Q: What does r2SCAN+rVV10 give for Sn5PTe4 (Imm2)?
A: The wavelength of the dip in R(λ) is 480 nm and the dip reflectivity R_dip is 63 %.